First-principles data

PET-MAD-S 1.6 (machine-learned potential) gives the (110) surface of Ca2AuBi (space group Fm-3m) (5.3 Å film) a surface energy per unit area of 0.57 J/m². DFT-PBEsol predicts that Ca2Pd3(110) (space group Cmce) (4.7 Å thin film) has a WF of 3.70 eV.